Calculated properties

Within DFT-HSE06, Sr2HfZrO6 (I4/m) (remark: doubtful: it includes the strain energy of another functional's geometry) is found to have a mixing energy relative to SrZrO3 and SrHfO3 in the I4/mcm structure of -0.013 meV atom⁻¹.